Simulation summary

CaY2CBi in #123 was studied in r2SCAN meta-GGA, where its CIELAB lightness equals 63, its a* (CIELAB colour) equals 2, its CIELAB b* (+ yellow, − blue) equals -6 and its C* (CIELAB color) equals 6.

LaMgZn2 in P63/mmc was studied in r2SCAN meta-GGA, where its real part of the dielectric function at 633 nm equals -7.3 and its ε″(633 nm) equals 28.

Within r2SCAN+rVV10, Y2SnBi in #63 is found to have an ε_2^inter(3 eV) of 15 and an ε_2^inter(5 eV) of 9.6.

CoPdPt4 in #123 was studied in r2SCAN meta-GGA, where its relative change in magnetic moment per unit volumetric strain, (dM/M)/(dV/V) equals 0.53 and its bulk modulus (K) equals 241 GPa.

Within r2SCAN meta-GGA, NiRhTe6 in #148 is found to have a D_calc of 7.84 g/cm³.

Within r2SCAN shifted to the HSE06 gap, ThNiSn in #216 is found to have a direct contribution to the absorption coefficient at 589 nm of 54 per μm and a theoretical maximum power conversion efficiency of a 0.5 μm thick solar cell from direct absorption of 16.9 %.

Within r2SCAN+rVV10, Na3PrCl6 in #146 is found to have a valence-band hole effective mass within the ab plane of 11 m_e and a m_h* (∥ c) of 7.2 m_e.

BaYNb6Cl18 in #146 was studied in r2SCAN meta-GGA, where its first-neighbor distance r(Nb–Cl) equals 2.44 Å, its first-neighbor distance r(Y–Cl) equals 2.61 Å and its first-neighbor distance r(Ba–Cl) equals 3.36 Å.